Simulation summary

In-Zn-O in the amorphous phase (In:Zn at. ratio 1:5), hydroxyl's H at interstitial H (charge -1; with two electrons trapped on metals) by LAK on r2SCAN geometries (remark: such values missed their lab check, which had only other elements; a learned potential made the glass; most sites may ionize in a larger cell; some sites include a lasting rearrangement of the glass; most sites are probably less stable than at charge +1) => mean ²H abs(C_Q), 11 sites whose O is bonded to 3 Zn 0.227 MHz
amorphous In-Ga-Zn oxide (In:Ga:Zn = 3:1:1), H on metal at an O vacancy holding one H (charge -1; with two electrons trapped on metals) by LAK on r2SCAN geometries (remark: such values missed their lab check, which had only other elements; a learned potential made the glass; most sites may ionize in a larger cell; some sites aren't minima in HSE06; some sites include a lasting rearrangement of the glass; most sites are probably less stable than at charge +1) => ²H C_Q magnitude (mean of 30 sites) 0.062 MHz, smallest ²H NMR quadrupolar coupling magnitude C_Q in a set of 30 sites 0.022 MHz, ²H nuclear quadrupole coupling constant C_Q (absolute value, maximum over 30 sites) 0.103 MHz, ²H NQCC (C_Q) magnitude scatter (1σ, N = 30 sites) 0.019 MHz, size of the quadrupole coupling C_Q of ²H, mean over the 5 sites where it's bonded to 2 In 0.048 MHz, ²H quadrupole coupling constant magnitude C_Q averaged over the 3 sites where the ²H bonds to 1 In and 1 Ga 0.073 MHz